Computed values

We ran HISS on a C dangling bond (backed by three C, a C on a Si site of the top layer) near the interface of SiO2 on the polar faces of 4H-SiC (model 4) (0.9 Å into the 4H-SiC from interface 1, the Si face, (0001), of 4H-SiC against SiO2, total charge +1, reaction: C-H → bare C + H in a nearby bond) (remark: one path at one site in one model; the bonds that change differ from those named; more than one step, with one saddle converged; the same calculation in HSE06 missed its lab check) and found that its energy of the transition state relative to the neutral passivated site alone and a hole at the valence edge of 4H-SiC is 1.92 eV.